Y2Ni4AlGe3 (P-4m2) was studied in PBEsol, where its D(E) averaged from about 0.2 eV below to about 0.2 eV above E$_{F}$ equals 0.609 states/eV per atom, its G$_{VRH}$ equals 56.28 GPa, its polycrystalline Young's modulus (Hill) equals 148.3 GPa, its single-crystal elastic constant C11 equals 217.1 GPa, its single-crystal elastic constant C12 equals 67.93 GPa and its single-crystal elastic constant C13 equals 114.2 GPa. Within LDA, NiAs-type PtSn (P63/mmc) (+2.4% shear strain between [11-20] and [1-100]) is found to have a D(E) averaged from about 0.2 eV below to about 0.2 eV above E$_{F}$ of 0.365 states/eV per atom, a Fermi velocity averaged over the Fermi surface of 9.726 10⁵ m/s, an E(ε) − E(0) of 0.496 meV atom⁻¹ and a τ of 0.418 GPa. Within PBEsol, orthorhombic Co4 La3 Lu1 Sn2 (Amm2, no. 38) (at 1.5 GPa) is found to have a D(E) averaged from about 0.2 eV below to about 0.2 eV above E$_{F}$ of 0.868 states/eV per atom, a spin polarization ratio near the Fermi energy of -7.79 % and a maximum site-projected spin moment of 0.484 Bohr magnetons. Within WC, tetragonal In4 Li1 Y5 (P4/mmm, no. 123) is found to have a D(E) averaged from about 0.2 eV below to about 0.2 eV above E$_{F}$ of 0.741 states/eV per atom. Within PBEsol, tetragonal Co1 Cu1 Ni2 Pt4 (P4mm, no. 99) is found to have a D(E) averaged from about 0.2 eV below to about 0.2 eV above E$_{F}$ of 1.155 states/eV per atom, a spin polarization ratio near the Fermi energy of -45.15 %, a G$_{VRH}$ of 103.3 GPa, a polycrystalline Young's modulus (Hill) of 271.9 GPa, a single-crystal elastic constant C11 of 420.0 GPa and a single-crystal elastic constant C12 of 142.2 GPa. Within LAK, rhombohedral Al4 Co1 Ru2 (R$\bar{3}$m, no. 166) is found to have a D(E) averaged from about 0.2 eV below to about 0.2 eV above E$_{F}$ of 0.501 states/eV per atom. Within rVV10, rhombohedral La2 Sb2 Te3 (R$\bar{3}$m, no. 166) is found to have a D(E) averaged from about 0.2 eV below to about 0.2 eV above E$_{F}$ of 0.937 states/eV per atom, a G$_{VRH}$ of 10.98 GPa, a polycrystalline Young's modulus (Hill) of 29.39 GPa, a single-crystal elastic constant C11 of 49.65 GPa, a single-crystal elastic constant C12 of 21.30 GPa and a single-crystal elastic constant C13 of 17.70 GPa. Within vdW-DF2, monoclinic Al1 Cu4 Li1 (C2/m, no. 12) (+2% uniaxial strain along [001], other dimensions held) is found to have a D(E) averaged from about 0.2 eV below to about 0.2 eV above E$_{F}$ of 0.307 states/eV per atom, an E(ε) − E(0) of 1.786 meV atom⁻¹ and a tension-positive uniaxial stress of 2.150 GPa. tetragonal Co4 Fe4 Mn1 (I4/mmm, no. 139) was studied in r²SCAN (remark: doubtful: it relaxed to a cell whose proportions differ from the given one's by over 8%), where its D(E) averaged from about 0.2 eV below to about 0.2 eV above E$_{F}$ equals 0.588 states/eV per atom, its spin polarization ratio near the Fermi energy equals -56.24 %, its single-crystal elastic constant C11 equals 393.5 GPa, its single-crystal elastic constant C12 equals 46.12 GPa, its single-crystal elastic constant C13 equals 120.3 GPa and its single-crystal elastic constant C33 equals 259.7 GPa. Within r²SCAN, rhombohedral F6 Ni1 Sb1 (R$\bar{3}$, no. 148) (at 4.5 GPa) is found to have a D(E) averaged from about 0.2 eV below to about 0.2 eV above E$_{F}$ of 0.249 states/eV per atom, a spin polarization ratio near the Fermi energy of -80.21 % and a maximum site-projected spin moment of 1.662 Bohr magnetons. Within BEEF-vdW, V5Se4 (I4/m) is found to have a D(E) averaged from about 0.2 eV below to about 0.2 eV above E$_{F}$ of 0.766 states/eV per atom. Within LAK, tetragonal Au3 In1 Ni1 (I4mm, no. 107) (at 20 GPa) is found to have a D(E) averaged from about 0.2 eV below to about 0.2 eV above E$_{F}$ of 0.409 states/eV per atom. WAs2 (C2/m) (+2.4% biaxial strain in the (001) plane, other dimensions held) was studied in HSE06, where its D(E) averaged from about 0.2 eV below to about 0.2 eV above E$_{F}$ equals 0.320 states/eV per atom. Within HSEsol, cubic Ag2 Al1 Ti1 (Fm$\bar{3}$m, no. 225) is found to have a D(E) averaged from about 0.2 eV below to about 0.2 eV above E$_{F}$ of 0.398 states/eV per atom, a Fermi velocity averaged over the Fermi surface of 5.512 10⁵ m/s, a G$_{VRH}$ of 36.06 GPa, a polycrystalline Young's modulus (Hill) of 99.33 GPa, a single-crystal elastic constant C11 of 145.7 GPa and a single-crystal elastic constant C12 of 129.3 GPa. Within PBEsol, trigonal Ag3 Ga2 Ti5 (P3m1, no. 156) is found to have a D(E) averaged from about 0.2 eV below to about 0.2 eV above E$_{F}$ of 0.826 states/eV per atom, a spin polarization ratio near the Fermi energy of -9.16 % and a maximum site-projected spin moment of 0.297 Bohr magnetons. Within vdW-DF3-opt1, tetragonal Bi4 La5 Sb1 (I4/m, no. 87) is found to have a D(E) averaged from about 0.2 eV below to about 0.2 eV above E$_{F}$ of 0.131 states/eV per atom.